Within HSE, Mn5O8 in #12 is found to have a calculated least direct gap of 2.26 eV.
Within DD-RSH-CAM with spin-orbit coupling, CuBC4N4 in #215 is found to have a calculated excess of the least direct gap over the band gap by DD-RSH-CAM of 0.13 eV.